DFT results

BaSr2Cu3O6 in C2/m by DFT-PBEsol → calculated band gap 0.00 eV
S4SbSc4 in I4/m by DFT-PBEsol (remark: without LO-TO splitting) → top optical phonon 323 cm-1
ScTiRu in P-62m by HSE03 → volume 17.7 Å³/atom
Zr2Se in P63/mmc, +1% biaxial strain in the (11-20) plane by DFT-HSE06 → calculated band gap 0.00 eV